Calculated properties

a Si dangling bond (backed by two Ge and one O) with added NH2 near the interface of HfO2/SiO2 on Si0.75Ge0.25(001) strained to Si, 0.4 Å into the Si0.75Ge0.25 from interface 4, the lower (001) face of Si0.75Ge0.25 against SiO2 by r²SCAN (remark: one site in one model; the site was built around H, so may be tight; a lower structure may be missing; not checked against measurements) → binding energy (positive if bound) relative to a free NH2 radical (charge 0 before and after) 4.30 eV, binding energy (positive if bound) relative to a free NH2 radical (Fermi level at the VBM of Si0.75Ge0.25) 4.30 eV, binding energy (positive if bound) relative to a free NH2 radical (Fermi level at mid-gap of Si0.75Ge0.25) 4.30 eV, binding energy (positive if bound) relative to a free NH2 radical (Fermi level at the CBM of Si0.75Ge0.25) 4.21 eV
3C-silicon carbide in F-43m, Ta interstitial, charge +3, no free-carrier scattering by r2SCAN + T-matrix and Boltzmann transport (remark: this method missed its lab check on dopants that give free carriers; the defect's scattering is probably a little low; may not be converged in the phonon mesh) → lattice thermal conductivity at 300 K (1e17 defects/cm³) 498 W/(m K), lattice thermal conductivity at 300 K (1e18 defects/cm³) 457 W/(m K), lattice thermal conductivity at 300 K (1e19 defects/cm³) 308 W/(m K), lattice thermal conductivity at 300 K (1e20 defects/cm³) 114 W/(m K)
cleavage of the SiF2-Si backbond by HF2⁻ in water on an edge of the H-capped Si10 cage model of Si(100), 3 further explicit waters, etchant at 1 mol/L, associative path by ωB97M-V/C-PCM//B3LYP-D4 (remark: this method missed its lab check; the change with temperature is unreliable; rough, as its top isn't a saddle) → log10 of the Eyring rate per bond in s⁻¹ (80 °C, 1 mol/L of etchant) 5.5
wurtzite GaN with Li on 4.17% of the cation sites and Zr on 8.33% of the cation sites, stress-free, one quasi-random Ga42Zr4Li2N48 cell by r²SCAN (remark: not checked against measurements) → longitudinal sound speed along c at open circuit 7.57 km/s
(2×1)-reconstructed Si(100) with OH/H-capped dimers (one of each per dimer, every OH on the same side of the row) after OH→F exchange of 1.7 per nm², reaction OH(surface) + 1/2 F2(g) → F(surface) + 1/2 O2(g) + 1/2 H2(g), 1.18 nm² cell by HSE06//r2SCAN+rVV10 (remark: r2SCAN+rVV10 missed its lab check on metals) → mean reaction energy (from zero up to this coverage) -0.66 eV
the gas-phase reaction Ba(OEt)2 → Ba(OH)(OEt) + C2H4 by PBE0-D3(BJ) (remark: not checked against measurements) → activation enthalpy at 298 K (one step) 246.6 kJ/mol, activation entropy at 298 K and 1 bar (one step) 7 J/(mol K)
CCHCCHO/Ru(10-11) by rev-vdW-DF2 → shortest bond from adsorbate C to surface Ru 2.07 Å, shortest bond from adsorbate O to surface Ru 2.08 Å, longest C-C bond length within the adsorbate 1.47 Å, C-H bond length within the adsorbate 1.10 Å, C-O bond length within the adsorbate 1.28 Å
Si-O bond breaking by HCl(aq) in SiO2 modeled as a Si(OSiH3)2(OH)-OSiH3 cluster, 3 further explicit waters, etchant at 1 mol/L, its parts already together, direct path with no adduct by ωB97M-V/C-PCM//B3LYP-D4 (remark: this method missed its lab check; the change with temperature is unreliable) → log10 of the Eyring rate per bond in s⁻¹ (80 °C, 1 mol/L of preassociated etchant) -1.4
nickel monoaluminide in Pm-3m, In on the Ni site by r2SCAN + defect scattering theory (remark: not checked against measurements; may not be converged with the cell's size) → residual resistivity in the dilute limit 2.09 μΩ cm per at.%
h-boron nitride, H interstitial, at the measured lattice, charge 0, spin 1/2, about C3v symmetry, nucleus: B with 3 N at 1.44 to 1.45 Å, 2.94 Å from the atom with the most spin, mean of 6 alike by HSE06 (remark: this charge is never the stable one) → quadrupole coupling eQVzz/h of ¹¹B 3.67 MHz, field-gradient asymmetry η 0.03, net spin on the atom (in its Voronoi cell) 0.005 electrons, net s spin on the atom (in its PAW sphere) -0.001 electrons
beta-silicon nitride, Br interstitial, in the lowest form on its migration path by r²SCAN (remark: not checked against measurements) → relaxation volume (charge +1, Fermi level at the valence band top) 7.3 Å³, relaxation volume (charge +1, Fermi level at the conduction band bottom) 9.6 Å³
amorphous InGaZnO4 with 6.9 OH per nm², reaction O-[C3H9Si]* + Ru(EtCp)2 → O-Ru(EtCp)* + [C3H9Si]EtCp (Ru(EtCp)2 = bis(ethylcyclopentadienyl)ruthenium) at a full inhibitor layer of (dimethylamino)trimethylsilane (bound by SiMe3(NMe2) + H* → SiC3H9* + C2H7N; 3.4 per nm²), 1.16 nm² cell, gas at 10 Pa by transition-state theory on rev-vdW-DF2//r2SCAN+rVV10 (remark: not checked against measurements; crowded by its periodic images; from a constrained structure, not a true saddle; one patch of a glass that a learned potential made; the final products' energy is unknown; the slab has a lower form; with estimated vibrations) → log10 of the net rate per site in s⁻¹, ignoring competing reactions (150 °C) -67.7, log10 of the net rate per site in s⁻¹, ignoring competing reactions (250 °C) -55.1, log10 of the net rate per site in s⁻¹, ignoring competing reactions (350 °C) -46.5
the reaction SiHF* → SiH* + F* on Si-terminated NbSi2(10-12) by harmonic transition-state theory on RPBE//rev-vdW-DF2 (remark: the surface itself rearranges) → log10 of the forward rate constant in s⁻¹ (200 °C) 5.2, log10 of the forward rate constant in s⁻¹ (300 °C) 6.5, log10 of the forward rate constant in s⁻¹ (400 °C) 7.4, log10 of the backward rate constant in s⁻¹ (300 °C, per site at unit coverages) 5.9
one added water molecule (whole or as two hydroxyls) in amorphous Ga-Zn oxide (Ga:Zn = 1:1), at a site beside a void where it rests at charge 0 as two hydroxyls, with O bonded to Ga at 1.88 Å, Ga at 1.98 Å, and O bonded to Ga at 2.00 Å, Ga at 2.14 Å, Ga at 2.20 Å, Fermi level at the conduction band minimum, against water vapour by HSE06 (relaxed in HSE06) (remark: a learned potential made the glass; not checked against measurements, and a related check on crystals missed; without dispersion; one site in one model) → formation energy (charge 0) -0.27 eV
monoclinic HfO2(001)/amorphous SiO2 stack, O atom (bonded to 1 H at 0.96 Å and 2 Hf at 2.09 to 2.11 Å; bonded to the added H; 0.3 Å into the monoclinic HfO2 from the interface) at interstitial H (charge +1; 0.4 Å into the amorphous SiO2 from the interface) in a stack by r2SCAN ΔSCF on HSE06 geometries (remark: atoms' shifts narrowly missed their lab check; one small model of the interface) → core-level O 1s binding-energy shift (relative to the mean line inside the monoclinic HfO2 without the defect) 2.00 eV
Si-N bond breaking by acid hydrolysis (H3O⁺ in water, Si3N4 cluster model Si(NH2)3-N(SiH3)2), 3 further explicit waters, etchant at 1 mol/L, associative path by DLPNO-CCSD(T)/CBS//B3LYP-D4 plus ωB97M-V/SMD solvation (remark: this method missed its lab check) → Gibbs energy of the third intermediate relative to the separated reactants (adduct, 25 °C) -94.4 kJ/mol, Gibbs energy of the fourth intermediate relative to the separated reactants (adduct, 25 °C) -14.1 kJ/mol, Gibbs energy of the fifth transition state relative to the separated reactants (H transfer, 25 °C) -8.6 kJ/mol, Gibbs energy of the fifth intermediate relative to the separated reactants (adduct, 25 °C) -27.0 kJ/mol, Gibbs energy of the sixth transition state relative to the separated reactants (Si-N breaks, 25 °C) -21.1 kJ/mol, Gibbs energy of the product complex relative to the separated reactants (25 °C) -104.3 kJ/mol
CF3COOH adsorbed on amorphous Al2O3 with 7.2 OH per nm², coverage 0.90 per nm², intact by rev-vdW-DF2//r2SCAN+rVV10 (remark: not checked against measurements; one small patch, and a learned potential made the glass; the surface is metastable, as it has a lower form; at best metastable, as a reacted form is lower in r2SCAN+rVV10) → adsorption energy (negative if bound) -1.24 eV
reaction Ir(MeCp)(cod)* → Ir(cyclo[C(CH2)CHCHCHCH])(cod)* + H* on Ir(111) precovered with 1.2 (MeCp) per nm², 1.61 nm² cell, cod: 1,5-cyclooctadiene by rev-vdW-DF2 → C-H distance in the transition state (breaking bond) 1.43 Å, magnitude of the transition state's imaginary frequency (rigid slab) 825 cm-1, net Bader charge on the adsorbate in the transition state 0.18 e, zero-point correction to the forward barrier -0.10 eV
WSSe on MoSe2 (bilayer, AbA CbC, S-W-Se bottom to top), sites lettered from the bottom, anions in capitals, strained to a common lattice by rev-vdW-DF2 with spin-orbit coupling (remark: not checked against measurements) → valence band maximum relative to the vacuum above (at K) -4.745 eV, share of the valence band maximum on layer 1 from the bottom 100 %, share of the valence band maximum on layer 2 from the bottom 0.00 %, conduction band minimum relative to the vacuum above (at K) -3.725 eV, share of the conduction band minimum on layer 1 from the bottom 0.00 %, share of the conduction band minimum on layer 2 from the bottom 100 %
aluminum nitride, As on the Al site, charge -3, spin 1/2, about C1 symmetry, nucleus: N with 4 Al at 1.86 to 1.94 Å, 3.17 Å from the atom with the most spin by r2SCAN on HSE06 geometries (remark: this charge is never the stable one) → quadrupole coupling eQVzz/h of ¹⁴N -0.20 MHz, net spin on the atom (in its Voronoi cell) 0.050 electrons
adsorbed SiH4 + adsorbed Cl → adsorbed SiH3 + adsorbed HCl on Si-terminated C54-TiSi2(111) by harmonic transition-state theory on rev-vdW-DF2 (remark: this method missed its lab check on barriers; a pose with a barely broken bond is lower) → log10 of the forward rate constant in s⁻¹ (200 °C, per site at unit coverages) 2.1, log10 of the forward rate constant in s⁻¹ (300 °C, per site at unit coverages) 3.6, log10 of the forward rate constant in s⁻¹ (400 °C, per site at unit coverages) 4.6
single gas-phase pair of neutral S and Co atoms, lowest electronic state found, positive if the Co end is positive by scalar-relativistic r2SCAN → dipole moment (0.5 Å apart) 1.50 D, dipole moment (0.6 Å apart) 3.16 D, dipole moment (0.7 Å apart) 5.10 D, dipole moment (0.8 Å apart) 3.77 D, dipole moment (0.9 Å apart) 2.88 D, dipole moment (1 Å apart) 0.01 D
gaseous PtHMe3, name: hydridotrimethylplatinum by binary-encounter-Bethe (BEB) theory on Hartree-Fock orbitals with an ωB97M-V threshold (remark: not checked against measurements; Hartree-Fock's electronic state may differ from DFT's) → total electron-impact ionization cross section at 10 eV 0.345 Å², total electron-impact ionization cross section at 12 eV 0.776 Å², total electron-impact ionization cross section at 15 eV 2.21 Å², total electron-impact ionization cross section at 20 eV 5.70 Å², total electron-impact ionization cross section at 30 eV 10.6 Å², total electron-impact ionization cross section at 50 eV 14.6 Å²
monolayer InSe on a polar monolayer of α-In2Se3, 1×1 on 1×1 cells, the polar layer strained to fit, the polar layer's dipole away from InSe, which lies on its sixfold side by r2SCAN+rVV10 (remark: not checked against measurements) → valence band offset (InSe's edge minus the polar layer's) 0.485 eV, valence band edge of InSe relative to the vacuum below the polar layer -4.832 eV